Simulation summary

compound & space group & case & functional & remark & result \\
\hline
Cl-covered Si(110) & - & reaction GeH4(g) + Cl* → GeH3* + HCl(g) (exchange with a surface group; the two bonds swap partners) at a surface Si atom, 1.25 nm² cell & ωB97M-V//r2SCAN+rVV10 & not checked against measurements; includes a rearrangement after desorption; includes the strain of a crowded layer & overall barrier (largest rise from any state to a later one, desorption included) 3.70 eV \\
non-crystalline In-Zn oxide of metal composition In:Zn = 1:5 & - & Zn atom (with a share of the trapped electrons; neighbours O at 1.97, 1.98 and 2.00 Å; nearest metal In at 2.80 Å; 4.17 Å from the defect) at interstitial H (charge -1; as a hydroxyl; nearest metals Zn at 2.4 Å, Zn at 2.4 Å, Zn at 2.6 Å, Zn at 2.8 Å and Zn at 2.9 Å) & HSE06 ΔSCF on r2SCAN geometries & not checked against measurements; a learned potential made the glass; it may ionize in a larger cell; metals trap two of the electrons, and in HSE06 such forms are almost never as stable as charge +1; includes a lasting rearrangement of the glass; without the cell's charged background, about 0.2 eV higher per unit of positive charge & core-level Zn 2p binding-energy shift (relative to its element's mean in the defect-free film) -0.05 eV \\
non-crystalline In-Ga oxide of metal composition In:Ga = 3:1 & - & O atom (bonded to 4 In; 3.19 Å from the defect) at an O vacancy holding one H (charge +1; as H on metal; the missing O was bonded to 3 In; nearest metals In at 2.0 Å, In at 2.1 Å, In at 2.2 Å, In at 3.7 Å and In at 3.7 Å) & HSE06 on r2SCAN geometries & such values missed their lab check; a learned potential made the glass & quadrupole coupling C_Q of ¹⁷O -0.92 MHz \\
heavily tin-doped 3C-SiC (F-43m) with 0.926% carbon-site substitution (4.5×10²⁰ cm⁻³) & - & periodic neutral impurities, r2SCAN lattice of the undoped host, spin-orbit coupling neglected & DFT-r2SCAN & not checked against measurements & theoretical mean energy of the Sn p level in the gap (above the valence band edge) 0.75 eV; theoretical bottom of the Sn p level in the gap (above the valence band edge) 0.70 eV; theoretical top of the Sn p level in the gap (above the valence band edge) 0.81 eV; filling of the Sn p level in the gap 100 %; share on Sn of the Sn p level in the gap 32 % \\
Si0.5Ge0.5(100), with OH on each dimer's Si and H on its Ge, on alternate sides of the row, after replacing 0.8 OH per nm² by F & - & reaction OH(surface) + 1/2 F2(g) → F(surface) + 1/2 O2(g) + 1/2 H2(g), 1.23 nm² surface cell & RPBE//r2SCAN+rVV10 & r2SCAN+rVV10 missed its lab check on metals; one random arrangement of the alloy & mean reaction energy (from zero up to this coverage) -0.77 eV \\
OH-terminated amorphous Al$_2$O$_3$ (7.2 OH nm⁻²) & - & reaction [C6H6N]* + Mo(cht)(CO)3 → [C6H6N]Mo(cht)(CO)2* + CO (Mo(cht)(CO)3 = tricarbonyl(cycloheptatriene)molybdenum) at a full inhibitor layer of aniline (bound by aniline + OH* → C6H6N* + H2O; 4.5 per nm²), A = 1.11 nm², P = 10 Pa & transition-state theory on HSE06-D3(BJ)//r2SCAN+rVV10 & not checked against measurements; from a constrained structure, not a true saddle; one patch of a glass that a learned potential made; the slab has a lower form; with estimated vibrations & Arrhenius activation energy of the reaction from the adsorbed state (250 °C) 5.95 eV; log10 of the rate constant of the reaction from the adsorbed state in s⁻¹ (250 °C) -45.5; log10 of the reaction probability per collision (250 °C) -58.4 \\
amorphous InGaZnO4 of low density (4.75 g/cm³) & - & O atom (neighbours In at 2.08 Å (which has 4 O), In at 2.10 Å (5 O), In at 2.23 Å (5 O), In at 2.56 Å (6 O)), defect-free, quenched sample 1, 1 eV broadening, energy scale calibrated to ZnO's measured peak & r2SCAN with a full core hole & not checked against measurements; a learned potential made the glass & peak cross-section of the O K-edge absorption (1st of 4 peaks) 1.30 Mb; peak cross-section of the O K-edge absorption (2nd of 4 peaks) 0.56 Mb; peak cross-section of the O K-edge absorption (3rd of 4 peaks) 0.59 Mb; peak cross-section of the O K-edge absorption (4th of 4 peaks) 0.41 Mb \\
PtAl & P2$_1$3 & migration of a lattice Pt atom into a neighboring V_Pt site, migration path of 3.02 Å, initial-to-final site vector (0.19, -0.31, 0.5) in crystal coordinates & PBEsol + a wind-force scattering model & the same calculation in r2SCAN missed its lab check; its sign is often wrong in transition metals & electron-wind coefficient K, the wind's effective charge times the resistivity (negative if pushed along the electron flow) (current along the jump) -445 μΩ cm \\